| formula | space group | system | functional | V/N [Å³/atom] |
|---|---|---|---|---|
| MoReS4 | P-6m2 | - | r²SCAN+rVV10 | 18 |
| AlB3N4 | P-6m2 | external pressure of 4 GPa | rev-vdW-DF2 | 10 |
| Hf2SnGeO8 | Cm | - | r2SCAN | 13 |
| Ga3AlSb2As2 | Pmm2 | - | PET-OMat-S (machine-learned potential) | 27 |